Formula & Case & Theory & Remark & Result \\
\hline
amorphous HfO2 with 6.7 OH per nm² & tetrakis(dimethylamido)hafnium adsorbed on a full inhibitor layer of (diethylamino)trimethylsilane (bound by SiMe3(NEt2) + H* → SiC3H9* + C4H11N; 2.5 per nm²), less one molecule per cell,, 1.19 nm² cell, gas at 10 Pa & transition-state theory on rev-vdW-DF2//r2SCAN+rVV10 & not checked against measurements; one patch of a glass that a learned potential made; with estimated vibrations & log10 of the equilibrium fractional coverage of the molecular (non-dissociated) precursor state at 250 °C, ignoring its reactions -7.4 \\
a-InGaZnO$_{4}$ obtained at a quenching rate of 3 K ps⁻¹ & In atom (bonded to 6 O; 3.94 Å from the defect) at an O vacancy holding one H (charge +1; as H on metal; the missing O was bonded to 1 Ga and 2 Zn; nearest metals Ga at 1.5 Å, Zn at 2.0 Å, Zn at 2.6 Å, Ga at 2.9 Å and Ga at 2.9 Å) & LAK on r2SCAN geometries & such values missed their lab check, which had only other elements; a learned potential made the glass; includes a lasting rearrangement of the glass & ¹¹⁵In NMR quadrupolar coupling parameter C_Q -252 MHz \\